{"formula": "FeB-type CuYb", "xc": "DFT (r2SCAN)", "ε1 at 633 nm": -13, "ε2 at 633 nm": 16}
{"formula": "InSe2O5F", "sg": "C2221", "xc": "DFT (r2SCAN)", "2p orbital population per O atom (occupied states)": 4.8, "VBM-referenced center of mass of the occupied O 2p partial DOS [eV]": -2.53, "2p orbital population per F atom (occupied states)": 5.6, "VBM-referenced center of mass of the occupied F 2p partial DOS [eV]": -3.16}
{"formula": "BaBiO4B", "sg": "C2/m", "xc": "DFT (r2SCAN)", "B0 [GPa]": 52}
{"formula": "IrSc6Sb2", "sg": "P-62m", "xc": "DFT (r2SCAN)", "5p orbital population per Sb atom (occupied states)": 4.1, "occupied Sb 5p band center relative to the Fermi level [eV]": -3.37}
{"formula": "Mo4W3Nb", "sg": "Pmmm", "xc": "DFT (r2SCAN)", "ε2 at 0.5 eV excluding the intraband (Drude) term": 33, "ε2 at 0.75 eV excluding the intraband (Drude) term": 25, "ε2 at 1 eV excluding the intraband (Drude) term": 29, "ε2 at 1.25 eV excluding the intraband (Drude) term": 33, "ε2 at 1.5 eV excluding the intraband (Drude) term": 34, "ε2 at 2 eV excluding the intraband (Drude) term": 23}
{"formula": "RuFeS2", "sg": "P-4m2", "xc": "r2SCAN+rVV10", "lightness in the CIE L*a*b* color space": 74, "a* (CIELAB colour)": -3, "color parameter b*": 4, "chroma C*": 5}
{"formula": "Au2TlNaTe2", "sg": "P-3m1", "xc": "r2SCAN+rVV10", "absorption cross section per unit volume of a small sphere in water from 400 to 700 nm [μm²/μm³]": 7.7, "absorption cross section per unit volume of a small sphere in water from 700 to 1350 nm [μm²/μm³]": 3.3}
{"formula": "Ir4HfCa2Ge3", "sg": "P-4m2", "xc": "DFT (r2SCAN)", "Fermi-level density of states g(EF) in the presence of SOC [per eV per atom]": 0.43}
{"formula": "ZnPd8As2", "sg": "Cm", "xc": "DFT (r2SCAN)", "remark": "metallic, and in good metals electrons carry most of the heat", "bulk-to-shear modulus ratio": 6.16, "longitudinal speed of sound [km s⁻¹]": 4.28, "sound velocity vT (shear mode) [km s⁻¹]": 1.56, "vm [km s⁻¹]": 1.77, "θD [K]": 213, "κ_min [W/m·K]": 0.67}
{"formula": "BiInZr4N2", "sg": "P-6m2", "xc": "DFT (r2SCAN)", "C11 [GPa]": 163, "C12 [GPa]": 106, "C13 [GPa]": 124, "C33 [GPa]": 193, "C44 [GPa]": 76.6}
{"formula": "Ti4VB6", "sg": "Cmmm", "xc": "DFT (r2SCAN)", "bare Drude plasma energy [eV]": 3.52, "minimum unscreened plasma energy over polarizations [eV]": 2.35, "ħω of the lowest plasmon [eV]": 8.13, "solar energy absorption of an opaque layer [%]": 46, "T_vis of a 10 nm film [%]": 28, "width of the energy range where the principal components of Re ε differ in sign [eV]": 0.00}
{"formula": "Sc2ZrAg6", "sg": "C2/m", "xc": "DFT (r2SCAN)", "absorption cross section per unit volume of a small sphere in water from 400 to 700 nm [μm²/μm³]": 20, "absorption cross section per unit volume of a small sphere in water from 700 to 1350 nm [μm²/μm³]": 5.8}
{"formula": "LaHfTaO6", "sg": "P-31c", "xc": "DFT (r2SCAN)", "electron density-of-states effective mass [m_e]": 7.5, "effective density of states in the conduction band at 300 K [cm⁻³]": 5.2e+20, "gap to the next-higher conduction band [eV]": 0.00, "effective hole mass [m_e]": 2.3, "density-of-states mass md* for holes [m_e]": 5.1, "effective valence band density of states (300 K) [cm⁻³]": 2.9e+20}
{"formula": "FeRuRh2Ir4", "sg": "P4/mmm", "xc": "DFT (r2SCAN)", "absolute value of the spin moment μS at the Fe site (SOC included) [μB]": 3.08}
{"formula": "GaHgRbF6", "sg": "P312", "xc": "DFT (r2SCAN)", "unsigned quadrupole coupling constant (QCC) of Ga [MHz]": 1.81, "highest Ga NQR frequency [MHz]": 0.906, "Vzz at the F nucleus [×10²¹ V/m²]": -7.62, "EFG asymmetry parameter η at the F site": 0.95}
{"formula": "Sr2SiSe4", "sg": "P21/m", "xc": "r2SCAN+rVV10", "C44 [GPa]": 16.8, "C55 [GPa]": 26.8, "C66 [GPa]": 8.1, "C15 [GPa]": -14.3, "C25 [GPa]": 2.1, "C35 [GPa]": 6.4}
{"formula": "Ni5YB2", "sg": "Immm", "xc": "DFT (r2SCAN)", "bare Drude plasma energy [eV]": 4.32, "minimum unscreened plasma energy over polarizations [eV]": 3.33, "ħω of the lowest plasmon [eV]": 17.88, "LSPR quality factor −ε′/ε″ (λ = 633 nm)": 0.40, "solar energy absorption of an opaque layer [%]": 36, "T_vis of a 10 nm film [%]": 22}
{"formula": "Ir3Rh2W3", "sg": "Immm", "xc": "DFT (r2SCAN)", "bare Drude plasma energy [eV]": 5.30, "minimum unscreened plasma energy over polarizations [eV]": 4.10, "solar energy absorption of an opaque layer [%]": 34, "T_vis of a 10 nm film [%]": 10, "width of the energy range where the principal components of Re ε differ in sign [eV]": 0.00, "average interband dielectric loss factor ε″ over the 800–2500 nm band": 58}
{"formula": "SrIrPdGa2", "sg": "P4/nmm", "xc": "DFT (r2SCAN)", "resistivity–mean free path product along the worst axis [×10⁻¹⁶ Ω m²]": 34.9}
{"formula": "Pt2ThLu", "sg": "Amm2", "xc": "DFT (r2SCAN)", "ε2 at 3 eV excluding the intraband (Drude) term": 14, "ε2 at 5 eV excluding the intraband (Drude) term": 9.5}
{"formula": "Sr4LaMn5O15", "sg": "C2/m", "xc": "r2SCAN+U", "energy above hull (E_hull) [meV per atom]": 13, "crystal density [g/cm³]": 5.96}
{"formula": "In2TlCsBr8", "sg": "I-4", "xc": "hybrid DFT (HSE06)", "calculated smallest valence-to-conduction band separation at the same k-point [eV]": 4.17, "calculated E_gap with SO coupling [eV]": 3.90, "calculated spin-orbit-corrected direct band-gap energy [eV]": 3.98}
{"formula": "Sn2In3CoLa3", "sg": "P-62m", "xc": "DFT (r2SCAN)", "net magnetization [μ_B/atom]": 0.00}
{"formula": "Pb2AgK3O6", "sg": "C2/m", "xc": "DFT (r2SCAN)", "enthalpy of formation [eV per atom]": -1.20}